Computed values

[LDA] Zr2O (P4_2/mnm), (001) face, 6.5 Å film: electron work function = 3.48 eV
[HSE] Mn4AlSnC2 (P-6m2), (11-20) face, 4.4 Å film (remark: not the ground state; doubtful): electron work function = 3.96 eV
[r2SCAN+SOC] Ba3Mg2Zn (P4/mmm), (101) face, 11.7 Å film: electron work function = 2.59 eV
[GGA-PBEsol] Nb6CN2 (P-31m), (10-10) face, 9.2 Å film: electron work function = 3.63 eV
[r²SCAN] WCo2Ni, thin (100)-oriented layer, about 9 Å thick ({110} on the underlying tetragonal axes): electron work function = 4.81 eV
[HSE] Ti2ZnAl3, thin (100)-oriented layer, about 8 Å thick (on the ordered crystal's own axes), with Ga for the outermost Al: electron work function = 4.16 eV
[r2SCAN+rVV10] Hf2TaIr (P4/mmm), (110) surface, 9.2 Å film: electron work function = 4.31 eV
[vdW-DF2] bismuth dioxide (BiO2) (C2/c), (001) face, 9.3 Å film: electron work function = 6.82 eV